Simulation summary

1. titanium disilicide in No. 63, migration of the C interstitial: RPBE on rescaled r²SCAN geometries (remark: not checked against measurements) activation energy for migration in the (010) plane neglecting zero-point energy 1.62 eV, diffusion barrier in the (010) plane with r2SCAN zero-point correction 1.58 eV